Q: What does PBE0-D3(BJ) give for the gas-phase reaction Li(triaz) → Li + triaz (triaz: 1,3-diisopropyltriazenido)?
A: The length of the Li-N bond to the dissociating ligand before dissociation is 1.889 Å, the summed Wiberg-Mayer bond order to the departing ligand is 0.41, the atoms-in-molecules (AIM) charge on the leaving ligand in the reactant is -0.91 e and the electronic dissociation energy to frozen fragments is 373 kJ/mol.

Task: estimate the PBE0-D3(BJ) result for the gas-phase reaction Li(Me-amd) → Li + Me-amd (Me-amd: N,N'-dimethylacetamidinato).
Answer: length of the Li-N bond to the dissociating ligand before dissociation 1.870 Å, summed Wiberg-Mayer bond order to the departing ligand 0.33, atoms-in-molecules (AIM) charge on the leaving ligand in the reactant -0.91 e and electronic dissociation energy to frozen fragments 376 kJ/mol